Simulation summary

Task: estimate the transition-state theory on PBEsol result for a lone Sb adatom at a square-microfaceted A step on Pt(111) (remark: the same calculation in r2SCAN+rVV10 missed its lab check on barriers).
Answer: rate per path of hopping on the terrace (25 °C) 6e+07 s⁻¹, rate per path of hopping on the terrace (100 °C) 5.1e+08 s⁻¹, rate per path of hopping on the terrace (250 °C) 5.7e+09 s⁻¹ and rate per path of hopping on the terrace (400 °C) 2.2e+10 s⁻¹

Task: estimate the transition-state theory on r2SCAN+rVV10 result for a single In adatom at a densely packed step edge of Au(100) (remark: this method missed its lab check on barriers).
Answer: rate per path of hopping on the terrace (25 °C) 95000 s⁻¹, rate per path of hopping on the terrace (100 °C) 3e+06 s⁻¹, rate per path of hopping on the terrace (250 °C) 1.6e+08 s⁻¹ and rate per path of hopping on the terrace (400 °C) 1.4e+09 s⁻¹

Task: estimate the transition-state theory on r2SCAN+rVV10 result for isolated Pt(ads) at step B (triangular microfacet) of Os(0001) (remark: this method missed its lab check on barriers).
Answer: rate per path of hopping on the terrace (25 °C) 240000 s⁻¹, rate per path of hopping on the terrace (100 °C) 6e+06 s⁻¹, rate per path of hopping on the terrace (250 °C) 2.3e+08 s⁻¹ and rate per path of hopping on the terrace (400 °C) 1.8e+09 s⁻¹

Task: estimate the transition-state theory on RPBE with r2SCAN+rVV10's prefactor result for an isolated Al adatom at an Mg-alloyed B-type step edge on Al(111) (Mg in alternate edge sites) (remark: the same calculation in r2SCAN+rVV10 missed its lab check on barriers; the added element's arrangement is assumed; only a scale, as the barrier is under 3 kT).
Answer: rate per path of hopping on the terrace (100 °C) 2e+11 s⁻¹, rate per path of hopping on the terrace (250 °C) 4.1e+11 s⁻¹ and rate per path of hopping on the terrace (400 °C) 6e+11 s⁻¹

Task: estimate the transition-state theory on r2SCAN+rVV10 result for a single W adatom at an A step (with a square microfacet) of Ag(111) (remark: this method missed its lab check on barriers; the adatom is metastable, as it's lower once it enters or rearranges the surface; only a scale, as the barrier is under 3 kT).
Answer: rate per path of hopping on the terrace (25 °C) 1.3e+11 s⁻¹, rate per path of hopping on the terrace (100 °C) 2e+11 s⁻¹, rate per path of hopping on the terrace (250 °C) 3.2e+11 s⁻¹ and rate per path of hopping on the terrace (400 °C) 4.2e+11 s⁻¹

Q: What does transition-state theory on PBEsol give for a single Au adatom at a B step (with a triangular microfacet) of Ru(0001) (remark: the same calculation in r2SCAN+rVV10 missed its lab check on barriers)?
A: The rate per path of hopping on the terrace (25 °C) is 8.2e+09 s⁻¹ and the rate per path of hopping on the terrace (100 °C) is 2.2e+10 s⁻¹.

Task: estimate the transition-state theory on RPBE with r2SCAN+rVV10's prefactor result for a single Zn adatom at a densely packed step edge of Ir(100) (remark: the same calculation in r2SCAN+rVV10 missed its lab check on barriers).
Answer: rate per path of hopping on the terrace (25 °C) 650 s⁻¹, rate per path of hopping on the terrace (100 °C) 61000 s⁻¹, rate per path of hopping on the terrace (250 °C) 1.1e+07 s⁻¹ and rate per path of hopping on the terrace (400 °C) 1.9e+08 s⁻¹

Task: estimate the transition-state theory on r2SCAN+rVV10 result for a lone Sb adatom at a square-microfaceted A step on Re(0001) (remark: this method missed its lab check on barriers; only a scale, as the barrier is under 3 kT).
Answer: rate per path of hopping on the terrace (100 °C) 1.1e+11 s⁻¹, rate per path of hopping on the terrace (250 °C) 2.2e+11 s⁻¹ and rate per path of hopping on the terrace (400 °C) 3.3e+11 s⁻¹

Task: estimate the transition-state theory on r2SCAN+rVV10 with PBEsol's prefactor result for a single Fe adatom at a densely packed step edge of Rh(100) (remark: this method missed its lab check on barriers; the program warned about an electronic state; the slab's magnetism may be an artefact).
Answer: rate per path of hopping on the terrace (25 °C) 0.00024 s⁻¹, rate per path of hopping on the terrace (100 °C) 0.43 s⁻¹, rate per path of hopping on the terrace (250 °C) 2200 s⁻¹ and rate per path of hopping on the terrace (400 °C) 250000 s⁻¹